DFT results

CdHgTe2 (P3m1), -2% uniaxial strain along [11-20] / DFT-r2SCAN (remark: without LO-TO splitting) / highest zone-center phonon 142 cm⁻¹
Bi2Sb2STe5 (C2/m) / PBE+D3(BJ) / shortest distance from Te to its first shell of neighbours 2.992 Å / longest distance from Te to its first shell of neighbours 3.158 Å
Hf2NbTiO8 (P-42m) / DFT-PBEsol (remark: doubtful: the cells may be in different spin or electronic states, so their differences needn't come from the stated change) / volume 10 Å³ per atom
RuNiAl2 (P4/mmm), sheared by +1.5% between the [100] and [001] axes / DFT-PBE (remark: without LO-TO splitting) / highest zone-center phonon 373 cm⁻¹
Sr2GeCrO6 (P-3m1) / SevenNet-l3i5 (machine-learned potential) / elastic constant C11 134.2 GPa / elastic constant C12 61.21 GPa / elastic constant C13 27.37 GPa / elastic constant C33 228.2 GPa / elastic constant C44 -46.20 GPa
GaAlP2 (P-4m2) / DFT-PBE / lattice constant a 3.895 Å / lattice constant c 5.500 Å / density 3.157 g/cm³ / mean distance to the nearest neighbour 2.382 Å / shortest distance from P to its first shell of neighbours 2.380 Å / longest distance from P to its first shell of neighbours 2.388 Å
HfWVC3 (P-3m1), under an applied pressure of 15 GPa / DFT-PBE / density of states within about 0.4 eV of the Fermi level 0.411 states/eV per atom
TaGe (Pm) / DFT-PBEsol / density of states within about 0.4 eV of the Fermi level 0.553 states/eV per atom